First-principles data

Within r2SCAN+rVV10, the band of the O-H stretch of weakly hydrogen-bonded OH bonded to Si (the lower in wavenumber of 2 such; one mode per cell) at the reacting site before the step O-H* + Hf(OEt)4 → O-Hf(OEt)3* + EtOH on α-cristobalite SiO2(101) with 4.9 single silanols per nm² (1.6 nm² cell) (remark: such values missed their lab check in r2SCAN+rVV10; rough for a hydrogen-bonded group) is found to have an anharmonic frequency (Morse estimate) of 3500 cm⁻¹.